Relaxed structures from a DFT study of Ca on Ga's site at the threading screw (c-type) dislocation in GaN (P63mc)

They can include metastable forms and reference structures, such as a clean host or a free molecule. Learned potentials proposed many of the starting structures, and made any amorphous part.

The defect in the dipole's cell (CaGa335N336, charge +1), relaxed in r2SCAN:
672
Lattice="17.5781 -19.2567 2.5678 20.6375 19.2567 -2.5087 0 0 10.3674" pbc="T T T"
N 15.385 13.271 -1.365
N 16.971 10.522 -1.332
N 23.311 10.567 -1.305
N 24.892 13.333 -1.291
N 20.137 10.553 -1.239
N 18.54 13.315 -1.172
N 21.716 13.327 -1.153
N 23.287 16.096 -0.983
Ga 13.749 8.685 -0.919
Ga 26.518 8.738 -0.894
N 20.11 16.088 -0.928
Ga 15.348 11.432 -0.789
Ga 15.344 5.941 -0.664
Ga 24.915 5.996 -0.692
Ga 16.943 8.692 -0.683
Ga 23.325 8.733 -0.673
Ga 24.922 11.482 -0.734
Ga 20.133 8.717 -0.6
Ga 18.532 11.457 -0.61
Ga 21.727 11.473 -0.594
Ga 16.924 14.205 -0.552
Ga 18.541 5.959 -0.516
Ga 21.729 5.981 -0.523
Ga 23.317 14.224 -0.504
Ga 23.317 3.248 -0.366
Ga 20.122 14.213 -0.446
Ga 16.952 3.209 -0.337
Ga 20.14 3.224 -0.291
N 4.244 3.237 -0.248
Ga 18.513 16.954 -0.211
Ga 21.701 16.964 -0.211
Ga 12.196 0.459 0.013
Ga 15.383 0.464 -0.017
Ga 18.564 0.469 -0.009
Ga 21.73 0.483 -0.008
N 32.806 3.216 0.034
N 7.493 3.224 0.057
N 9.26 0.385 0.231
Ga 2.631 2.286 0.239
Ga 23.342 -2.269 0.366
Ga 5.826 2.283 0.354
Ga 34.461 2.262 0.418
Ga 13.822 -2.283 0.475
N 9.052 5.94 0.497
N 31.228 5.968 0.482
Ga 26.493 -2.309 0.578
Ga 31.257 2.287 0.707
N 29.562 3.207 0.662
N 10.621 8.692 0.689
N 29.656 8.737 0.733
Ga 24.968 -5.043 0.759
N 8.944 -3.143 0.772
N 10.739 3.205 0.802
N 7.427 -5.921 0.916
Ga 12.242 -5.019 0.903
Ga 10.631 -2.241 0.933
Ga 9.049 2.38 0.869
Ga 7.393 5.025 0.87
Ga 32.877 5.039 0.869
N 28.059 5.976 0.921
N 12.223 5.934 0.966
N 13.794 8.685 1.037
Ga 10.65 -7.763 1.139
Ga 8.986 7.768 1.144
N 26.483 8.74 1.061
Ga 28.124 -5.018 1.151
N 31.423 -3.219 1.219
N 15.393 11.429 1.165
N 24.896 11.502 1.221
N 5.809 -3.161 1.315
N 26.453 3.213 1.301
Ga 29.706 5.049 1.315
N 15.373 5.912 1.293
N 24.891 5.974 1.262
N 16.965 8.68 1.271
N 23.308 8.73 1.281
N 18.55 11.464 1.343
Ga 29.735 -7.804 1.441
Ga 9.061 -4.979 1.36
Ca 29.595 -1.844 1.427
N 13.801 3.13 1.43
Ga 10.583 5.015 1.385
N 18.552 5.929 1.439
N 21.726 5.951 1.432
N 20.136 8.708 1.354
N 21.72 11.484 1.359
N 16.972 14.227 1.406
Ga 7.475 -7.763 1.495
Ga 12.164 7.774 1.532
Ga 28.113 7.821 1.539
N 20.132 14.239 1.508
N 23.304 14.255 1.45
N 34.519 -3.159 1.562
N 16.973 3.161 1.62
N 23.323 3.19 1.592
Ga 13.758 10.52 1.65
Ga 31.332 -5.045 1.702
N 7.158 -0.37 1.662
N 20.152 3.178 1.664
Ga 26.52 10.577 1.712
N 18.546 16.998 1.743
N 21.708 17.003 1.743
Ga 5.873 -5.027 1.784
N 4.157 -0.39 1.81
N 28.203 0.353 1.835
Ga 28.069 2.35 1.797
Ga 26.513 5.09 1.796
Ga 15.348 7.772 1.837
Ga 24.923 7.828 1.839
Ga 7.393 -2.251 1.887
N 1.012 -0.408 1.868
N 32.807 -0.35 1.945
N 15.414 0.391 1.938
N 18.588 0.416 1.948
N 24.943 0.427 1.928
Ga 13.752 5.019 1.862
Ga 16.952 10.516 1.899
Ga 23.329 10.568 1.925
Ga 15.375 13.237 1.861
Ga 24.926 13.324 1.937
N 36.046 -0.407 1.954
N 12.25 0.285 1.968
N 21.767 0.425 1.951
Ga 12.229 2.215 2.046
Ga 18.544 7.786 1.994
Ga 21.734 7.809 1.995
Ga 20.137 10.547 1.99
Ga 16.949 5.036 2.09
Ga 23.33 5.069 2.068
Ga 18.541 13.284 2.055
Ga 21.73 13.305 2.076
Ga 4.245 -2.279 2.192
N 20.208 -2.328 2.248
Ga 32.868 -2.321 2.192
N 2.616 2.35 2.194
Ga 20.142 5.05 2.152
Ga 23.32 16.059 2.244
N 15.389 -16.031 2.327
N 18.604 -16.025 2.261
N 17.016 -2.339 2.268
N 23.411 -2.323 2.328
Ga 8.803 0.341 2.307
Ga 15.38 2.283 2.308
Ga 24.92 2.329 2.258
N 5.802 2.378 2.303
Ga 20.129 16.04 2.3
N 13.836 -2.363 2.426
Ga 18.561 2.297 2.384
Ga 21.743 2.31 2.376
N 34.448 2.349 2.377
N 17 -13.29 2.51
N 20.21 -13.287 2.512
N 18.615 -5.072 2.474
N 21.814 -5.067 2.519
N 18.609 -10.55 2.604
N 17.012 -7.812 2.625
N 20.214 -7.81 2.608
N 15.419 -5.08 2.577
N 26.655 -2.352 2.571
Ga 2.596 0.461 2.597
Ga 5.713 0.473 2.586
N 13.792 -13.287 2.665
N 23.424 -13.296 2.689
N 21.816 -10.551 2.678
N 15.405 -10.55 2.685
N 23.415 -7.807 2.743
N 25.013 -5.059 2.719
Ga 13.845 -0.461 2.745
Ga 17.004 -0.456 2.689
Ga 26.489 -0.465 2.695
Ga 20.176 -0.448 2.687
Ga 23.347 -0.436 2.709
N 29.347 0.156 2.682
Ga 34.47 0.445 2.725
Ga 37.649 0.453 2.687
N 31.271 2.519 2.69
Ga 17.015 -16.975 2.819
N 13.813 -7.814 2.792
Ga 31.382 0.663 2.828
N 8.964 2.267 2.825
N 7.421 5.054 2.823
N 32.865 5.117 2.822
N 25.017 -10.561 2.909
N 12.2 -10.534 2.912
N 12.231 -5.089 2.855
N 10.677 -2.422 2.893
N 26.607 -7.81 3.025
Ga 18.613 -3.204 2.966
Ga 21.798 -3.197 2.998
Ga 4.202 3.21 2.979
Ga 15.421 -14.224 3.14
Ga 18.608 -14.222 3.066
Ga 21.793 -14.224 3.148
N 10.609 -7.767 3.095
N 28.218 -5.058 3.131
Ga 15.442 -3.21 3.058
Ga 10.716 -0.536 3.101
N 9.032 7.757 3.101
Ga 17.018 -11.469 3.239
Ga 20.203 -11.468 3.238
Ga 17.028 -5.96 3.196
Ga 20.208 -5.955 3.17
Ga 25.003 -3.187 3.166
Ga 15.432 -8.715 3.339
Ga 18.615 -8.713 3.251
Ga 21.798 -8.712 3.314
Ga 23.391 -5.952 3.294
N 9.008 -4.988 3.32
Ga 7.377 3.174 3.269
Ga 32.93 3.258 3.265
N 10.628 4.963 3.347
N 29.644 5.081 3.27
Ga 13.832 -11.459 3.392
Ga 23.384 -11.475 3.397
N 29.789 -7.813 3.399
Ga 13.853 -5.97 3.379
Ga 12.301 -3.238 3.358
Ga 24.976 -8.722 3.527
N 7.431 -7.749 3.452
N 12.207 7.741 3.49
N 28.069 7.817 3.495
Ga 12.24 -8.696 3.569
Ga 26.566 -5.963 3.581
N 13.797 10.512 3.605
Ga 10.652 -11.452 3.683
Ga 10.654 -5.927 3.723
N 31.424 -5.094 3.661
N 5.841 -4.977 3.742
Ga 28.24 -3.257 3.727
N 29.961 -2.418 3.675
N 27.974 2.386 3.742
Ga 8.98 5.915 3.721
Ga 31.304 5.981 3.708
N 26.486 10.575 3.667
N 7.425 -2.17 3.845
N 13.799 4.978 3.819
N 26.46 5.082 3.751
N 15.382 7.753 3.792
N 24.893 7.819 3.793
N 15.391 13.28 3.814
Ga 9.063 -8.683 3.898
Ga 28.153 -8.729 3.862
Ga 29.687 3.272 3.865
N 18.557 7.773 3.947
N 21.726 7.795 3.948
Ga 10.574 8.683 3.917
N 16.972 10.523 3.852
N 20.139 10.551 3.944
N 23.31 10.57 3.879
N 24.892 13.334 3.893
Ga 29.762 -5.991 4.03
Ga 9.078 -3.161 3.977
N 12.244 2.172 3.991
Ga 10.566 3.13 3.995
N 16.972 5.005 4.044
N 23.31 5.041 4.022
Ga 29.704 8.739 3.961
N 18.546 13.31 4.011
N 21.718 13.327 4.03
Ga 7.476 -5.923 4.144
N 4.25 -2.232 4.147
N 20.145 5.023 4.105
N 32.99 -2.253 4.154
N 24.895 2.293 4.21
Ga 12.155 5.92 4.194
Ga 28.109 6.003 4.151
N 23.288 16.095 4.201
N 15.388 2.242 4.262
N 18.566 2.261 4.338
N 21.739 2.272 4.33
Ga 13.752 8.682 4.266
Ga 26.518 8.745 4.29
N 20.113 16.084 4.256
Ga 29.927 -0.745 4.392
Ga 15.351 11.431 4.396
Ga 31.43 -3.343 4.462
Ga 5.893 -3.173 4.54
N 2.638 0.501 4.55
N 5.844 0.533 4.518
Ga 26.483 3.322 4.548
Ga 15.346 5.939 4.52
Ga 24.91 6.012 4.495
Ga 16.943 8.691 4.502
Ga 23.323 8.738 4.512
Ga 24.921 11.484 4.45
N 16.986 -0.492 4.644
N 20.178 -0.482 4.642
N 26.536 -0.43 4.642
N 37.666 0.494 4.641
Ga 20.134 8.716 4.585
Ga 18.535 11.454 4.575
Ga 21.727 11.473 4.59
Ga 16.936 14.196 4.639
N 13.78 -0.509 4.701
N 23.362 -0.472 4.664
N 34.489 0.492 4.679
Ga 28.014 0.736 4.748
Ga 13.745 3.192 4.653
Ga 18.542 5.957 4.668
Ga 21.73 5.98 4.662
Ga 20.125 14.21 4.739
Ga 23.318 14.224 4.68
N 17.005 -16.917 4.775
Ga 34.531 -3.235 4.778
N 31.329 0.472 4.764
Ga 16.956 3.207 4.848
Ga 23.325 3.247 4.82
N 18.605 -3.226 4.921
Ga 7.504 -0.403 4.9
N 4.246 3.236 4.936
Ga 20.147 3.221 4.893
N 18.604 -14.176 5.02
N 15.396 -3.23 5.014
N 21.814 -3.221 4.954
Ga 4.255 -0.45 5.043
Ga 18.518 16.949 4.974
Ga 21.702 16.964 4.973
N 15.408 -14.177 5.095
N 21.8 -14.17 5.101
N 17.009 -5.964 5.15
N 20.217 -5.964 5.125
N 25.037 -3.206 5.127
Ga 1.055 -0.462 5.096
N 10.463 -0.407 5.082
Ga 24.933 0.516 5.133
N 17.008 -11.44 5.193
N 20.209 -11.44 5.191
N 18.612 -8.702 5.204
Ga 32.933 -0.519 5.152
Ga 36.091 -0.477 5.175
Ga 12.198 0.459 5.196
Ga 15.388 0.464 5.166
Ga 18.576 0.468 5.175
Ga 21.758 0.482 5.178
N 7.493 3.223 5.24
N 32.834 3.234 5.225
N 13.811 -11.425 5.346
N 15.408 -8.697 5.293
N 21.817 -8.707 5.268
N 13.798 -5.957 5.335
N 23.425 -5.964 5.251
N 12.167 -3.203 5.322
N 23.409 -11.456 5.351
N 9.262 0.385 5.414
Ga 2.633 2.286 5.423
Ga 18.606 -16.049 5.489
N 12.201 -8.69 5.525
N 25.014 -8.73 5.482
N 26.617 -5.982 5.538
Ga 17.01 -2.284 5.496
Ga 20.199 -2.28 5.473
Ga 23.389 -2.269 5.544
Ga 5.827 2.283 5.538
Ga 15.431 -16.054 5.553
N 10.613 -11.44 5.639
Ga 34.476 2.268 5.607
Ga 17.02 -13.297 5.739
Ga 20.197 -13.296 5.741
N 10.59 -5.927 5.682
Ga 18.614 -5.034 5.704
Ga 21.802 -5.033 5.748
N 28.245 -3.219 5.695
Ga 13.826 -2.282 5.658
N 9.052 5.938 5.681
N 31.24 5.978 5.667
Ga 18.612 -10.542 5.834
N 28.201 -8.742 5.819
Ga 20.207 -7.788 5.838
Ga 15.429 -5.034 5.807
Ga 26.584 -2.262 5.797
N 29.612 3.225 5.822
Ga 13.853 -13.273 5.894
Ga 23.377 -13.309 5.915
Ga 15.433 -10.533 5.916
Ga 21.795 -10.546 5.908
N 9.02 -8.686 5.854
Ga 17.023 -7.786 5.856
Ga 24.988 -5.03 5.947
Ga 31.286 2.306 5.903
N 10.62 8.687 5.872
N 29.658 8.738 5.917
Ga 13.837 -7.781 6.022
Ga 23.393 -7.793 5.972
N 29.809 -5.98 5.986
N 8.945 -3.141 5.956
N 10.74 3.205 5.986
Ga 24.978 -10.567 6.136
Ga 12.246 -10.526 6.139
N 7.428 -5.918 6.1
Ga 12.244 -5.016 6.087
Ga 10.633 -2.24 6.116
Ga 9.05 2.379 6.052
Ga 7.393 5.024 6.053
Ga 32.887 5.046 6.053
N 12.223 5.933 6.15
N 28.07 5.973 6.106
N 13.795 8.683 6.221
N 26.486 8.737 6.246
Ga 10.651 -7.758 6.322
Ga 26.564 -7.809 6.251
Ga 8.985 7.765 6.327
N 15.391 11.432 6.348
Ga 28.148 -5.072 6.355
N 31.414 -3.209 6.394
N 24.908 5.957 6.449
N 24.896 11.5 6.405
Ga 9.062 -4.977 6.543
N 5.81 -3.16 6.499
N 26.523 3.169 6.502
Ga 29.718 5.046 6.496
N 15.375 5.911 6.477
N 16.966 8.68 6.455
N 20.138 8.706 6.538
N 23.313 8.724 6.466
N 18.55 11.464 6.528
N 21.722 11.482 6.543
Ga 29.743 -7.816 6.63
N 13.803 3.129 6.614
Ga 10.583 5.014 6.569
N 18.555 5.928 6.623
N 21.733 5.947 6.616
N 16.966 14.225 6.593
N 23.302 14.255 6.634
Ga 7.476 -7.759 6.679
N 34.522 -3.178 6.737
N 28.35 0.352 6.722
Ga 12.164 7.773 6.716
Ga 28.115 7.818 6.723
N 20.13 14.238 6.692
Ga 29.743 -2.342 6.761
N 7.16 -0.369 6.846
N 16.976 3.16 6.804
N 20.16 3.176 6.848
N 23.342 3.183 6.776
Ga 13.758 10.519 6.835
Ga 31.339 -5.083 6.905
Ga 26.521 10.575 6.896
N 18.532 16.993 6.926
N 21.703 17.003 6.927
Ga 5.873 -5.025 6.968
N 4.16 -0.39 6.994
Ga 28.164 2.297 6.998
Ga 13.753 5.019 7.045
Ga 26.536 5.066 6.985
Ga 15.349 7.772 7.021
Ga 24.93 7.818 7.023
Ga 7.394 -2.25 7.071
N 1.019 -0.41 7.051
N 32.904 -0.398 7.11
N 36.068 -0.415 7.134
N 29.61 -0.323 7.114
N 15.417 0.391 7.122
N 18.594 0.416 7.13
N 21.784 0.424 7.133
N 24.998 0.407 7.097
Ga 16.951 10.518 7.083
Ga 23.331 10.565 7.109
Ga 15.365 13.242 7.053
Ga 24.925 13.323 7.121
N 12.252 0.285 7.151
Ga 12.229 2.215 7.23
Ga 18.545 7.785 7.178
Ga 21.737 7.806 7.178
Ga 20.138 10.546 7.175
Ga 18.537 13.285 7.242
Ga 16.951 5.035 7.273
Ga 20.146 5.049 7.335
Ga 23.338 5.063 7.252
Ga 21.729 13.304 7.26
N 18.609 -16.023 7.444
Ga 4.246 -2.278 7.375
N 20.207 -2.327 7.428
Ga 32.913 -2.327 7.401
N 2.616 2.349 7.379
Ga 24.942 2.313 7.434
Ga 23.317 16.059 7.428
N 15.401 -16.025 7.511
N 17.017 -2.338 7.45
N 23.404 -2.326 7.5
Ga 8.804 0.342 7.491
Ga 15.382 2.283 7.491
N 5.802 2.378 7.487
Ga 20.121 16.041 7.484
N 13.837 -2.362 7.609
Ga 18.565 2.297 7.568
Ga 21.752 2.308 7.561
N 34.446 2.333 7.566
N 17.004 -13.287 7.693
N 20.212 -13.287 7.695
N 18.615 -5.072 7.658
N 21.813 -5.067 7.702
N 18.61 -10.549 7.788
N 17.013 -7.811 7.808
N 20.214 -7.81 7.791
N 15.42 -5.079 7.76
N 26.62 -2.331 7.76
Ga 2.6 0.46 7.782
Ga 5.715 0.473 7.769
N 13.801 -13.278 7.85
N 23.423 -13.298 7.872
N 21.815 -10.551 7.862
N 15.408 -10.546 7.869
N 23.413 -7.81 7.926
N 25.013 -5.063 7.901
Ga 13.846 -0.461 7.928
Ga 17.006 -0.455 7.872
Ga 20.182 -0.448 7.869
Ga 23.365 -0.44 7.885
Ga 26.545 -0.441 7.933
Ga 34.504 0.433 7.921
Ga 31.441 0.531 7.935
Ga 37.659 0.451 7.872
N 31.245 2.396 7.878
Ga 17.022 -16.973 8.004
N 13.814 -7.812 7.976
N 12.232 -5.089 8.039
N 8.964 2.267 8.009
N 7.421 5.053 8.006
N 32.85 5.08 8.008
N 25.014 -10.567 8.091
N 12.204 -10.53 8.096
Ga 18.612 -3.203 8.149
N 10.678 -2.422 8.076
Ga 18.61 -14.221 8.25
N 26.597 -7.827 8.204
Ga 15.443 -3.209 8.242
Ga 21.791 -3.197 8.18
Ga 4.202 3.209 8.163
Ga 15.426 -14.22 8.323
Ga 21.793 -14.225 8.331
N 10.61 -7.766 8.28
N 28.198 -5.128 8.287
Ga 24.969 -3.186 8.349
Ga 10.717 -0.535 8.285
N 9.03 7.755 8.285
Ga 17.02 -11.467 8.423
Ga 20.203 -11.468 8.422
Ga 18.615 -8.713 8.435
Ga 17.028 -5.959 8.38
Ga 20.207 -5.956 8.354
Ga 32.894 3.21 8.442
Ga 15.433 -8.713 8.524
Ga 21.796 -8.714 8.498
Ga 23.388 -5.955 8.478
N 9.008 -4.988 8.504
Ga 12.301 -3.238 8.542
Ga 7.377 3.174 8.453
N 10.628 4.962 8.531
N 29.637 5.029 8.46
Ga 13.835 -11.455 8.578
Ga 23.382 -11.479 8.581
N 29.788 -7.82 8.586
N 7.432 -7.749 8.636
Ga 13.854 -5.969 8.563
Ga 24.97 -8.732 8.712
N 29.887 -2.514 8.707
N 12.206 7.74 8.674
N 28.069 7.8 8.68
Ga 12.241 -8.694 8.753
Ga 26.551 -5.988 8.781
N 31.408 -5.096 8.849
N 13.791 10.514 8.789
Ga 10.655 -11.449 8.868
Ga 10.654 -5.926 8.906
N 5.84 -4.977 8.926
Ga 28.12 -3.311 8.853
N 26.465 5.044 8.937
Ga 8.979 5.914 8.905
Ga 31.293 5.956 8.891
N 26.486 10.57 8.851
Ga 28.149 -8.734 9.046
N 7.424 -2.17 9.029
N 27.967 2.236 8.954
N 13.798 4.978 9.002
N 15.379 7.755 8.976
N 24.896 7.807 8.976
Ga 9.063 -8.683 9.082
Ga 29.661 -0.695 9.12
Ga 29.638 3.214 9.074
N 18.557 7.773 9.13
N 21.726 7.796 9.131
Ga 10.573 8.683 9.1
Ga 29.702 8.73 9.144
Ga 29.745 -5.996 9.226
Ga 9.077 -3.161 9.161
N 12.242 2.171 9.175
Ga 10.564 3.13 9.178
N 16.97 5.006 9.227
N 23.307 5.04 9.204
Ga 7.476 -5.923 9.328
N 32.965 -2.271 9.337
N 4.247 -2.232 9.331
N 20.143 5.024 9.288
Ga 28.105 5.983 9.334
N 15.385 2.242 9.445
N 24.868 2.278 9.383
Ga 12.154 5.92 9.377
N 18.56 2.262 9.521
N 21.728 2.274 9.514
Ga 31.376 -3.33 9.668
Ga 5.892 -3.172 9.724
N 2.634 0.5 9.734
N 5.842 0.533 9.702
Ga 26.488 3.26 9.713
N 16.977 -0.493 9.826
N 20.157 -0.484 9.823
N 23.311 -0.48 9.837
N 37.654 0.489 9.827
Ga 13.743 3.193 9.836
N 13.776 -0.51 9.884
N 26.419 -0.451 9.915
N 31.226 0.345 9.91
N 34.46 0.475 9.877
N 17.004 -16.92 9.961
Ga 34.511 -3.235 9.973
N 18.592 -3.229 10.104
N 21.781 -3.228 10.136
Ga 7.502 -0.403 10.084
Ga 28.023 0.529 10.09
N 18.602 -14.177 10.204
N 15.39 -3.233 10.198
Ga 4.252 -0.449 10.228
N 15.404 -14.182 10.278
N 21.798 -14.172 10.284
N 17.004 -5.968 10.334
N 20.207 -5.969 10.308
N 24.941 -3.233 10.301
Ga 1.049 -0.462 10.28
Ga 32.865 -0.52 10.326
N 10.462 -0.407 10.266
Ga 24.859 0.521 10.334
N 17.005 -11.443 10.377
N 20.206 -11.442 10.374
N 18.608 -8.706 10.388
N 23.407 -5.977 10.433
Ga 36.074 -0.481 10.364
N 23.406 -11.46 10.535
N 13.804 -11.439 10.532
N 15.404 -8.703 10.478
N 21.811 -8.712 10.451
N 13.794 -5.961 10.519
N 12.164 -3.205 10.506
Ga 15.425 -16.057 10.738
Ga 18.604 -16.05 10.673
N 12.198 -8.698 10.709
N 25.006 -8.741 10.667
N 26.592 -6.006 10.734
N 28.057 -3.287 10.72
Ga 17.002 -2.285 10.681
Ga 20.179 -2.281 10.659
N 10.607 -11.459 10.825
Ga 17.016 -13.3 10.923
Ga 20.195 -13.298 10.925
N 10.589 -5.931 10.866
Ga 18.608 -5.037 10.888
Ga 21.791 -5.037 10.931
Ga 18.609 -10.545 11.018
N 9.019 -8.694 11.038
N 28.197 -8.746 11.003
Ga 17.019 -7.79 11.039
Ga 20.203 -7.792 11.022
Ga 15.425 -5.037 10.991
Ga 13.84 -13.292 11.076
Ga 23.376 -13.311 11.099
Ga 15.427 -10.541 11.099
Ga 21.793 -10.55 11.091
Ga 13.834 -7.786 11.206
Ga 23.387 -7.8 11.155
N 29.781 -5.969 11.18
Ga 24.975 -10.572 11.321
Ga 12.241 -10.536 11.323
Ga 26.558 -7.816 11.435
